| Formula | Space group | System | Method | Remark | Isotropic hyperfine parameter a for ²⁷Al [MHz] | Axial part b of the aluminum-27 hyperfine interaction (A∥ = A_iso + 2b) [MHz] |
|---|---|---|---|---|---|---|
| α-Al2O3 | R-3c, No. 167 | oxygen–oxygen complex (O_i–O_i), charge +1, spin 1/2, about C1 symmetry, nucleus: Al with 6 O at 1.77 to 2.16 Å, 2.85 Å from the atom with the most spin | r2SCAN on HSE06 geometries | the isotropic part lacks core polarization | -5.40 | 0.87 |